formula & symmetry & theory & result \\
\hline
PuNi$_2$Cs$_2$S$_4$ & C2/m & r2SCAN & average volume per atom 25.0 Å³ per atom \\
NpInMg$_2$O$_6$ & R3 & r2SCAN shifted to the HSE06 gap & ordinary refractive index at 589 nm 2.01; refractive index at 589 nm for light polarized along c 1.99 \\
ZnZr$_5$Ge$_3$ & P6$_3$/mcm & r2SCAN & V$_{zz}$ at the Zn nucleus -1.63 ×10²¹ V/m²; electric field gradient asymmetry η at the zinc nucleus 0.00; Zn NQCC (absolute value) 4.82 MHz; highest pure quadrupole resonance frequency of zinc 1.45 MHz; V$_{zz}$ at the Ge nucleus -4.51 ×10²¹ V/m²; electric field gradient asymmetry η at the germanium nucleus 0.96 \\
GaPdCa$_2$ & R3m & r2SCAN+rVV10 & V$_{zz}$ at the Pd nucleus 8.48 ×10²¹ V/m²; electric field gradient asymmetry η at the palladium nucleus 0.00; Pd NQCC (absolute value) 135 MHz; highest pure quadrupole resonance frequency of palladium 40.6 MHz; V$_{zz}$ at the Ga nucleus 10.8 ×10²¹ V/m²; electric field gradient asymmetry η at the gallium nucleus 0.00 \\
CeLaO$_2$I$_2$ & P4mm & r2SCAN+rVV10 & average volume per atom 25.9 Å³ per atom \\
Sr$_6$As$_2$NS & P2$_1$/c & r2SCAN+rVV10 & electron occupation of the 3p subshell per sulfur atom 5.4; occupied S 3p band centre relative to E$_F$ -4.18 eV \\
CoCrGe & Pnma & HSE06 & calculated band gap E$_g$ 0.00 eV \\
CoSc$_2$GeSi & C2/m & r2SCAN & shear modulus 77.6 GPa; Young's modulus 190 GPa; Poisson coefficient 0.23; ρ 5.05 g/cc; modulus of hydrostatic compression 116 GPa; universal elastic anisotropy index 0.07 \\
Zn$_2$AuAgBa & Imm2 & r2SCAN & worst-axis ρ$_{0λ}$ 20.2 ×10⁻¹⁶ Ω m² \\
USbTe & P4/nmm & r2SCAN+rVV10 & 450 nm reflectance 38 %; 550 nm reflectance 31 %; 633 nm reflectance 31 %; 650 nm reflectance 33 % \\
Li3Cr2(CO3)2(PO4)2 & P1 & r2SCAN+U & effective mass of electrons 6.90 m_0 \\
C18H16Cl2 & P-1 & r2SCAN+rVV10 shifted to the HSE06 gap & threshold energy for direct absorption of 1 per micrometer 4.16 eV; calculated energy difference ΔE (absorption onset minus band gap) 0.12 eV; threshold energy for direct absorption of 10 per micrometer 4.16 eV; α at 589 nm (direct transitions only) 0.00 per μm; ideal solar cell efficiency for a 0.5 μm thick absorber with direct absorption only 0.0 % \\
ZnNi$_5$Fe$_2$ & I4/mmm & r2SCAN & K$_0$ 189 GPa \\
Co$_2$CrV & P4/mmm & r2SCAN & electron occupation of the 3d subshell per vanadium atom 3.9; occupied V 3d band centre relative to E$_F$ -2.38 eV; electron occupation of the 3d subshell per chromium atom 5.2; occupied Cr 3d band centre relative to E$_F$ -2.05 eV; electron occupation of the 3d subshell per cobalt atom 7.7; occupied Co 3d band centre relative to E$_F$ -2.62 eV \\
AlInAu$_2$Zr$_2$ & Pm & r2SCAN & electron occupation of the 4d subshell per zirconium atom 3.0; occupied Zr 4d band center relative to the valence band maximum -1.85 eV; electron occupation of the 5d subshell per gold atom 9.4; occupied Au 5d band center relative to the valence band maximum -5.35 eV; electron occupation of the 5s subshell per indium atom 1.2; occupied In 5s band center relative to the valence band maximum -5.54 eV \\
Sr2AgAl7 & P-4m2 & r2SCAN & average volume per atom 22.0 Å³ per atom \\